Calculated properties

tetragonal magnesium cadmium zinc sulfide Mg2Cd3ZnS6 [P-4m2] by PBEsol → elastic stiffness coefficient c13 54.90 GPa, elastic stiffness coefficient c33 77.32 GPa, elastic stiffness coefficient c44 28.00 GPa, Hill-averaged Poisson ratio 0.358, aggregate compressional wave velocity VP 4.780 km s⁻¹, aggregate shear-wave velocity VS 2.248 km s⁻¹
tetragonal Hf-Rh-Ga compound HfRh2Ga [I4/mmm] by PBEsol → elastic stiffness coefficient c13 178.7 GPa, elastic stiffness coefficient c33 279.9 GPa, elastic stiffness coefficient c44 94.25 GPa, direction-averaged Drude plasma frequency 4.912 eV, c-axis Drude plasma frequency 8.064 eV, direction-averaged ρλ 15.36 10⁻¹⁶ Ω m²